Compound & Case & Functional & d(Cl–Al) at the TS (bond formed) [Å] & d(Hf–Cl) at the TS (bond cleaved) [Å] & Lower bound on the TS imaginary frequency [1/cm] \\
\hline
α-Al$_2$O$_3$(0001) with no adsorbates & reaction HfCl3* → HfCl2* + Cl* (further dissociation; following HfCl4 → HfCl3* + Cl*; the grafted Hf is bonded to three O of the surface), lateral cell area of 1.37 nm² & r2SCAN+rVV10 & 2.66 & 4.10 & 144 \\